{"formula": "N on O's site near the interface of amorphous Al2O3 on β-Ga2O3(-201)", "case": "at a depth of 1.1 Å inside the β-Ga2O3, measured from interface 1", "xc": "TASK", "remark": "one site in one model; shallow levels aren't counted", "stable charge with the Fermi level at the VBM of β-Ga2O3 [e]": 1, "preferred charge state for Fermi level at CBM (β-Ga2O3) [e]": -1}
{"formula": "amorphous ZrO2 on amorphous Al2O3", "case": "O atom (bonded to 4 Al at 1.75 to 2.22 Å; 3.0 Å from the defect's centre; 2.2 Å into the amorphous Al2O3 from the interface) at an O vacancy (charge +2; 3.0 Å into the amorphous Al2O3 from the interface) in a stack", "xc": "r2SCAN ΔSCF on HSE06 geometries", "remark": "atoms' shifts narrowly missed their lab check; one small model of the interface; includes a wider rearrangement of the stack; includes this model's interface dipole", "O 1s core-level shift with respect to the mean binding energy in the interior of a-ZrO2 without the defect [eV]": 2.10}
{"formula": "SiH3CH3 adsorbed on Si-terminated PtSi(011) (axes b < a < c) precovered with 3.8 CH2CHCH2 per nm²", "case": "1.58 nm² cell", "xc": "RPBE//rev-vdW-DF2", "remark": "the same calculation in rev-vdW-DF2 missed its lab check on clean surfaces", "E_ads (negative if bound) [eV]": 0.26, "change in adsorption energy relative to the clean surface (positive = weaker binding) [eV]": 0.09}
{"formula": "reaction Cu(hfac)(vtms)(g) → SiO2(s) + Cu(s) + 33/4 C(s) + 7/4 CH4(g) + 6 HF(g)", "case": "hfac: hexafluoroacetylacetonate, vtms: vinyltrimethylsilane, SiC5H12", "xc": "RPBE//rev-vdW-DF2", "remark": "this method missed its lab check, putting depositions too far uphill", "reaction energy (electronic) [eV]": -7.66, "Δ_rG at 200 °C, p_i = 1 bar for every gas [eV]": -11.83, "Δ_rG at 300 °C, p_i = 1 bar for every gas [eV]": -12.64, "Δ_rG at 400 °C, p_i = 1 bar for every gas [eV]": -13.43}
{"formula": "amorphous In-Ga-Zn-O (In:Ga:Zn = 3:1:1)", "case": "In atom (bonded to 5 O at 2.06 to 2.26 Å), quenched, defect-free, sample ID 5", "xc": "HSE06 on r2SCAN geometries", "remark": "such values missed their lab check, which had only other elements; a learned potential made the glass; the sign means little, as η is near 1", "nuclear quadrupole interaction constant C_Q(¹¹⁵In) [MHz]": -172}
{"formula": "molybdenum phosphide (MoP)", "sg": "P-6m2, no. 187", "case": "free-standing 1.13 nm thick (11-20) film, 7-atomic-layer slab, ordered Cl adsorption on the top side at a coverage of 5.6 × 10¹⁴ atoms/cm², conduction along [0001] at 300 K", "xc": "RPBE on rescaled r2SCAN geometries", "remark": "not checked against measurements; functionals differ widely on its moments; the adsorbed atoms are so close that they probably repel and overlap; for the clean film: very sensitive to the Fermi level", "G_bal/G_bal,clean along the same crystal direction": 1.18}
{"formula": "the reaction HCOOH* → HCO* + OH* on Ru(0001) precovered with 2.9 PF3 per nm²", "case": "1.02 nm² cell", "xc": "optB88-vdW//rev-vdW-DF2", "remark": "the same calculation in rev-vdW-DF2 missed its lab check on clean surfaces' barriers", "E_a from the adsorbed reactant [eV]": 0.41, "reverse E_a relative to isolated adsorbed products [eV]": 0.74, "difference in gas-referenced transition-state energy between the covered and clean surfaces (covered − clean) [eV]": 0.00}
{"formula": "one additional He atom incorporated in an amorphous W2N matrix", "case": "mean over cells, most stable site half filled in equilibrium with ideal He gas", "xc": "PBEsol on rescaled r2SCAN geometries", "remark": "not checked against measurements; a cell of the glass isn't fully settled; a learned potential made the glass", "log10 of the gas pressure in bar at 25 °C": 23.0, "log10 of the gas pressure in bar at 100 °C": 19.6, "log10 of the gas pressure in bar at 400 °C": 13.5}
{"formula": "HI(ads) → H(ads) + I(ads) on Mo(110) at 8.9 nm⁻² Cl precoverage", "case": "surface cell area 1.12 nm²", "xc": "r2SCAN+rVV10//rev-vdW-DF2", "remark": "the same calculation in rev-vdW-DF2 missed its lab check on clean surfaces' barriers; the layer rearranges into a higher form than its reference, and a lower one may exist; the barrier may be too low, as DFT didn't follow the whole path", "E_a from the adsorbed reactant [eV]": 0.51, "reverse E_a relative to isolated adsorbed products [eV]": 1.52, "transition-state energy relative to the gas-phase reactant [eV]": 0.27}
{"formula": "amorphous In-Ga-Zn-O (In:Ga:Zn = 2:1:3)", "case": "In atom (with a share of the trapped electrons; neighbours O at 2.18, 2.20, 2.27 and 2.34 Å; nearest metal Zn at 2.80 Å; 4.44 Å from the defect) at interstitial H (charge -1; as a hydroxyl; nearest metals Zn at 2.3 Å, Zn at 2.3 Å, Zn at 2.5 Å, Zn at 2.6 Å and Zn at 2.8 Å)", "xc": "r2SCAN ΔSCF", "remark": "not checked against measurements; a learned potential made the glass; metals trap two of the electrons, and in HSE06 such forms are almost never as stable as charge +1; includes a lasting rearrangement of the glass; without the cell's charged background, about 0.2 eV higher per unit of positive charge", "ΔE_B(In 3d) with respect to the pristine-film In average [eV]": -0.13}
{"formula": "In-Ga-O in the amorphous phase (In:Ga at. ratio 1:1)", "case": "In atom (neighbours O at 2.04, 2.05, 2.10 and 2.28 Å; nearest metal Ga at 3.07 Å; 2.33 Å from the defect) at an O vacancy with one H 3.4 Å away (charge 0; as H on metal; the missing O was bonded to 3 In and 1 Ga; the metals nearest to the vacant site are In at 1.6 Å, Ga at 2.2 Å, In at 2.3 Å, In at 3.3 Å and Ga at 3.6 Å)", "xc": "LAK on r2SCAN geometries", "remark": "a learned potential made the glass; this form is never the stable one in HSE06", "site-projected s spin magnetisation (PAW sphere) [electrons]": 0.023, "p contribution to the atom's net spin in its projector augmented-wave (PAW) sphere [electrons]": 0.034, "local d spin magnetization in the PAW sphere [electrons]": 0.013}
{"formula": "amorphous In-Ga-Zn-O (In:Ga:Zn = 1:3:6)", "case": "O atom (bonded to 1 In, 1 Ga and 1 Zn; 2.94 Å from the defect) at interstitial H (charge -1; as H on metal; nearest metals Zn at 1.7 Å, Zn at 1.7 Å, Zn at 3.1 Å, Zn at 3.1 Å and Zn at 3.3 Å)", "xc": "r2SCAN", "remark": "not checked against measurements; a learned potential made the glass; usually not the lowest form at this charge; without the cell's charged background, about 0.2 eV higher per unit of positive charge; with the core hole its sign may differ", "initial-state O 1s core-level shift (CLS) from the mean O binding energy in the defect-free film [eV]": -0.38, "initial-state O 1s core-level shift (CLS) from the same atom's binding energy in the pristine structure [eV]": -0.02}